Computed values

gas-phase reaction Sc(SiMe3)3 → Sc(SiMe3)2 + SiMe3; r²SCAN-D4//PBE0-D3(BJ) (remark: not checked against measurements); bond-breaking enthalpy at 298 K 196.0 kJ mol⁻¹
gas-phase reaction Bi(OH)3 → Bi(OH)2 + OH; CCSD(T)//PBE0-D3(BJ) (remark: not checked against measurements); bond-breaking enthalpy at 298 K 331.5 kJ mol⁻¹
gas-phase reaction AlH3(CO) → AlH3 + CO; PBE0-D3(BJ) (remark: this method missed its lab check); bond-breaking enthalpy at 298 K 55.3 kJ mol⁻¹; reaction entropy at 298 K and 1 bar 121 J/(mol K)
the gas-phase reaction SiF4(OMe2) → SiF4 + Me2O; r²SCAN-D4//PBE0-D3(BJ) (remark: not checked against measurements; a ligand is only loosely held); bond-breaking enthalpy at 298 K 21.6 kJ mol⁻¹
the gas-phase reaction TiF4(PMe3) → TiF4 + PMe3; CCSD(T)//PBE0-D3(BJ) (remark: not checked against measurements); bond-breaking enthalpy at 298 K 65.6 kJ mol⁻¹
gas-phase reaction Zr(NMe2)3(OSiH3) → Zr(NMe2)2(OSiH3) + NMe2; ωB97M(2)//PBE0-D3(BJ) (remark: not checked against measurements); bond-breaking enthalpy at 298 K 372.1 kJ mol⁻¹
the gas-phase reaction ZnCl(Me-amd) → ZnCl + Me-amd, Me-amd: N,N'-dimethylacetamidinato; PBE0-D3(BJ) (remark: not checked against measurements); bond-breaking enthalpy at 298 K 344.3 kJ mol⁻¹; reaction entropy at 298 K and 1 bar 164 J/(mol K)
gas-phase reaction Y(NEtMe)3 → Y(NEtMe)2 + NEtMe; ωB97M-V//PBE0-D3(BJ) (remark: not checked against measurements); bond-breaking enthalpy at 298 K 354.4 kJ mol⁻¹; Gibbs energy change on reaction at 298 K and 1 bar 292 kJ mol⁻¹; Gibbs energy change on reaction at 500 K and 1 bar 247 kJ mol⁻¹; Gibbs energy change on reaction at 700 K and 1 bar 204 kJ mol⁻¹
the gas-phase reaction ZnHF → ZnF + H; ωB97M(2)//PBE0-D3(BJ); bond-breaking enthalpy at 298 K 340.9 kJ mol⁻¹
gas-phase reaction BCl(NMe2)2 → BCl(NMe2) + NMe2; CCSD(T)//PBE0-D3(BJ) (remark: not checked against measurements); bond-breaking enthalpy at 298 K 465.0 kJ mol⁻¹
the gas-phase reaction Hf(SiMe3)Cl3 → HfCl3 + SiMe3; ωB97M-V//PBE0-D3(BJ) (remark: not checked against measurements); bond-breaking enthalpy at 298 K 259.1 kJ mol⁻¹; Gibbs energy change on reaction at 298 K and 1 bar 207 kJ mol⁻¹; Gibbs energy change on reaction at 500 K and 1 bar 169 kJ mol⁻¹; Gibbs energy change on reaction at 700 K and 1 bar 132 kJ mol⁻¹
gas-phase reaction Ga(NH2)3 → Ga(NH2)2 + NH2; CCSD(T)//PBE0-D3(BJ) (remark: not checked against measurements); bond-breaking enthalpy at 298 K 378.9 kJ mol⁻¹
gas-phase reaction HfCl3 → HfCl2 + Cl; r²SCAN-D4//PBE0-D3(BJ) (remark: not checked against measurements); bond-breaking enthalpy at 298 K 524.2 kJ mol⁻¹
the gas-phase reaction Ba(NEt2)2 → Ba(NEt2) + NEt2; CCSD(T)//PBE0-D3(BJ) (remark: not checked against measurements); bond-breaking enthalpy at 298 K 264.4 kJ mol⁻¹
the gas-phase reaction InMeCl2 → InCl2 + Me; ωB97M-V//PBE0-D3(BJ) (remark: not checked against measurements); bond-breaking enthalpy at 298 K 266.8 kJ mol⁻¹; Gibbs energy change on reaction at 298 K and 1 bar 221 kJ mol⁻¹; Gibbs energy change on reaction at 500 K and 1 bar 189 kJ mol⁻¹; Gibbs energy change on reaction at 700 K and 1 bar 156 kJ mol⁻¹
gas-phase reaction Hf(CF3)(NMe2)3 → Hf(CF3)(NMe2)2 + NMe2; ωB97M(2)//PBE0-D3(BJ) (remark: not checked against measurements; a species has a lower, rearranged form); bond-breaking enthalpy at 298 K 426.5 kJ mol⁻¹
the gas-phase reaction MoCpEt(CO)3 → MoCpEt(CO)2 + CO; ωB97M(2)//PBE0-D3(BJ) (remark: this method missed its lab check); bond-breaking enthalpy at 298 K 93.4 kJ mol⁻¹
the gas-phase reaction AgCl(NH3) → AgCl + NH3; ωB97M-V//PBE0-D3(BJ) (remark: not checked against measurements); bond-breaking enthalpy at 298 K 117.6 kJ mol⁻¹; Gibbs energy change on reaction at 298 K and 1 bar 77 kJ mol⁻¹; Gibbs energy change on reaction at 500 K and 1 bar 49 kJ mol⁻¹; Gibbs energy change on reaction at 700 K and 1 bar 21 kJ mol⁻¹
gas-phase reaction MoBr4 → MoBr3 + Br; CCSD(T)//PBE0-D3(BJ); bond-breaking enthalpy at 298 K 270.9 kJ mol⁻¹
gas-phase reaction TiCl3(NC4H8) → TiCl3 + NC4H8, NC4H8: pyrrolidino; ωB97M-V//PBE0-D3(BJ) (remark: not checked against measurements; unsure, as CCSD(T) disagrees); bond-breaking enthalpy at 298 K 278.6 kJ mol⁻¹; Gibbs energy change on reaction at 298 K and 1 bar 227 kJ mol⁻¹; Gibbs energy change on reaction at 500 K and 1 bar 189 kJ mol⁻¹; Gibbs energy change on reaction at 700 K and 1 bar 152 kJ mol⁻¹
gas-phase reaction AsH2(NEt2) → AsH2 + NEt2; ωB97M-V//PBE0-D3(BJ) (remark: not checked against measurements); bond-breaking enthalpy at 298 K 214.1 kJ mol⁻¹; Gibbs energy change on reaction at 298 K and 1 bar 162 kJ mol⁻¹; Gibbs energy change on reaction at 500 K and 1 bar 127 kJ mol⁻¹; Gibbs energy change on reaction at 700 K and 1 bar 93 kJ mol⁻¹
gas-phase reaction Mo(NH2)6 → Mo(NH2)5 + NH2; PBE0-D3(BJ) (remark: not checked against measurements); bond-breaking enthalpy at 298 K 147.5 kJ mol⁻¹; reaction entropy at 298 K and 1 bar 206 J/(mol K)
gas-phase reaction MgF2 → MgF + F; ωB97M(2)//PBE0-D3(BJ) (remark: not checked against measurements); bond-breaking enthalpy at 298 K 560.4 kJ mol⁻¹
the gas-phase reaction Zr(tBu)4 → Zr(tBu)3 + tBu; PBE0-D3(BJ) (remark: not checked against measurements); bond-breaking enthalpy at 298 K 241.3 kJ mol⁻¹; reaction entropy at 298 K and 1 bar 232 J/(mol K)
gas-phase reaction AlMe2(OSiH3) → AlMe(OSiH3) + Me; r²SCAN-D4//PBE0-D3(BJ) (remark: not checked against measurements); bond-breaking enthalpy at 298 K 320.5 kJ mol⁻¹
gas-phase reaction CI4 → CI3 + I; CCSD(T)//PBE0-D3(BJ); bond-breaking enthalpy at 298 K 158.9 kJ mol⁻¹
gas-phase reaction ZnMe(OSiH3) → Zn(OSiH3) + Me; ωB97M-V//PBE0-D3(BJ) (remark: this method missed its lab check); bond-breaking enthalpy at 298 K 323.9 kJ mol⁻¹; Gibbs energy change on reaction at 298 K and 1 bar 282 kJ mol⁻¹; Gibbs energy change on reaction at 500 K and 1 bar 251 kJ mol⁻¹; Gibbs energy change on reaction at 700 K and 1 bar 221 kJ mol⁻¹
gas-phase reaction Rh(thd)(CO)2 → Rh(thd)(CO) + CO, thd: 2,2,6,6-tetramethyl-3,5-heptanedionato; ωB97M-V//PBE0-D3(BJ) (remark: not checked against measurements); bond-breaking enthalpy at 298 K 199.5 kJ mol⁻¹; Gibbs energy change on reaction at 298 K and 1 bar 151 kJ mol⁻¹; Gibbs energy change on reaction at 500 K and 1 bar 117 kJ mol⁻¹; Gibbs energy change on reaction at 700 K and 1 bar 83 kJ mol⁻¹
gas-phase reaction InMe2(OMe) → InMe(OMe) + Me; ωB97M(2)//PBE0-D3(BJ) (remark: not checked against measurements); bond-breaking enthalpy at 298 K 264.4 kJ mol⁻¹
gas-phase reaction GaBr3(C2H4) → GaBr3 + C2H4; CCSD(T)//PBE0-D3(BJ) (remark: a ligand is only loosely held); bond-breaking enthalpy at 298 K 36.1 kJ mol⁻¹
gas-phase reaction MgCpBr → MgCp + Br; ωB97M-V//PBE0-D3(BJ) (remark: not checked against measurements); bond-breaking enthalpy at 298 K 416.0 kJ mol⁻¹; Gibbs energy change on reaction at 298 K and 1 bar 379 kJ mol⁻¹; Gibbs energy change on reaction at 500 K and 1 bar 352 kJ mol⁻¹; Gibbs energy change on reaction at 700 K and 1 bar 325 kJ mol⁻¹
the gas-phase reaction InI → In + I; PBE0-D3(BJ) (remark: not checked against measurements; spin-orbit coupling is treated only roughly); bond-breaking enthalpy at 298 K 309.9 kJ mol⁻¹; reaction entropy at 298 K and 1 bar 87 J/(mol K)